[RPBE//rev-vdW-DF2] HCOO* on Rh(111) at an acac precoverage of 1.9 nm⁻², 1.57 nm² cell, acac: acetylacetonate (remark: the same calculation in rev-vdW-DF2 missed its lab check on clean surfaces): formation energy E_f with respect to gaseous H2O, CH4 and H2 = 2.26 eV
[HSE06-D3(BJ)//r2SCAN+rVV10] Si(100)(2×1) with two H atoms per dimer (one on each Si), etch step (*Si)2(*SiH)SiF + HF(g) → (*Si)(*SiH)SiF2 + *SiH (HF breaking the Si-Si back bond; doped with P; P in place of a subsurface Si, two bonds from the site), periodic slab with a lateral area of 1.18 nm² (remark: r2SCAN+rVV10 missed its lab check on barriers; a state is metallic, and so sensitive to the k-mesh; for very heavy doping, and the dopant's effect is uncertain by about 0.1 eV; its electronic state is in doubt): E_a (from the adsorbed state) = 1.76 eV, E(TS) − E(separated reactants) = 1.42 eV, backward activation energy E_a,b = 1.89 eV
[r2SCAN+rVV10//rev-vdW-DF2] CoH(PF3)4* → CoH(PF3)3* + PF3* on Co/Si-terminated CoSi(100) with 15.4 Si/nm² preadsorbed, simulation cell of 1.56 nm² in the surface plane (remark: the same calculation in rev-vdW-DF2 missed its lab check on clean surfaces' barriers; the layer is metastable; a lower path, on which other bonds change too, may exist; the slab's lower magnetic state isn't used; it binds differently on the clean surface; the clean surface's cell may differ in width; the clean surface's value is doubtful): transition-state energy relative to that on the clean surface, both referenced to the gas phase = 1.47 eV
[r2SCAN+rVV10] diamond(111), with one H on each top C atom, after adsorbing 4.6 H per nm², lateral cell area of 0.88 nm² (remark: a rebuilt layer, which a real surface needn't reach; from a provisional projection): bond-averaged H-C ICOHP for added H atoms with C coordination number 1 = -9.84 eV, avg. H-C bond order from ICOBI, added H on 1 C = 0.90
[rev-vdW-DF2//r2SCAN+rVV10] HF-loaded (6.0 per nm²) AlN(0001) with 75 % F coverage relative to top-layer Al, removal of one surface atom as NH3(g), lateral cell area of 1.00 nm² (remark: not checked against measurements; a rebuilt layer, which a real surface needn't reach; an upper bound; the polar slab has an unscreened field): lowest removal energy found among the sites, with any ligands supplied by the surface = 2.18 eV
[LC-ωPBE-D3(BJ)/SMD//B3LYP-D4] the aqueous cleavage of the Si-O bond of Si(CF3)(OH)2-OSiH3 (a cluster model of a low-k film or a silane's monolayer) by HF, 3 further explicit waters, etchant at 1 mol/L, associative path (remark: this method missed its lab check): ΔG‡ at 25 °C (maximum rise in G from the reactants or any prior minimum) = 33.3 kJ/mol, base-10 logarithm of the per-bond Eyring rate in s⁻¹ at 25 °C and an etchant concentration of 1 mol L⁻¹ = 7.0
[RPBE//rev-vdW-DF2] F–H bond cleavage in HF* on Si-terminated C54-TiSi2(111) precovered to 15.4 F per nm², simulation cell of 1.36 nm² in the surface plane (remark: the surface itself rearranges; the layer rearranges into a lower form than its reference; the layer has a lower arrangement that the search missed; counts from the reactant's rearranged layer; may include a further rebuilding of the surface): E_TS − E_IS, with the adsorbed reactant as initial state = 0.95 eV
[r2SCAN+rVV10] SiO2(101) (α-cristobalite, 4.9 single silanols/nm²), band of the C-C stretch of CH3 bonded to C (the lower in wavenumber of 2 such; one mode per cell) at the reacting site after the step O-HfCl3* + iPrOH → O-HfCl2(OiPr)* + HCl (earlier: HfCl4 binds at O-H and loses Cl as HCl), lateral cell size 1.6 nm² (remark: the product may have lower forms): mean length of the bonds involved in the stretch = 1.517 angstrom, Cartesian interatomic force constant along the bond = 18.4 eV/Å², relative contribution of the named vibration to the band = 75 %
[r2SCAN] wurtzite GaN [P63mc], B on Ga's site next to interstitial F, charge -1, C3v symmetry, local vibrational mode: the 7th highest of 7, in a phonon gap: kinetic energy distribution (KED) fraction for the more strongly contributing of 2 N atoms located 1.63 Å from the defect B = 0.04, fraction of the mode's kinetic energy on an N atom 1.63 Å from the defect's B (smaller fraction of 2 such atoms) = 0.04, modal KE fraction (nearby N, 3rd highest value of 3) = 0.02, vibration angle of the defect's F atom with respect to the c-axis = 0 °
[LC-ωPBE-D3(BJ)/SMD//B3LYP-D4] the aqueous oxidation of the Si-Si bond of Si(OH)3-Si(SiH3)(GeH3)2 (a cluster model of SiGe) by H2O2, 3 further explicit waters, etchant at 1 mol/L, multistep oxidation (remark: this method missed its lab check; the change with temperature is unreliable): base-10 logarithm of the per-bond Eyring rate in s⁻¹ at 80 °C and an etchant concentration of 1 mol L⁻¹ = -6.2
[r2SCAN] an extra Co atom in amorphous TiSi2O6, Fermi level at mid-gap (remark: not checked against measurements; a learned potential made the glass): thermodynamically stable charge state = 2 e
[r2SCAN] amorphous Ga2O3, H atom (of a hydroxyl; nearest O at 0.976 and 2.21 Å; its O has Ga at 1.88 Å (which has 4 O), Ga at 1.92 Å (4 O)) at an O vacancy holding two H (charge +2; as one H on metal and a hydroxyl; the missing O was bonded to 3 Ga; nearest metals Ga at 1.8 Å, Ga at 1.9 Å, Ga at 2.3 Å, Ga at 3.0 Å and Ga at 3.7 Å) (remark: such values missed their lab check, which had only other elements; a learned potential made the glass): ²H quadrupole coupling C_Q (eQV_zz/h) = 0.263 MHz, electric field gradient asymmetry parameter = 0.09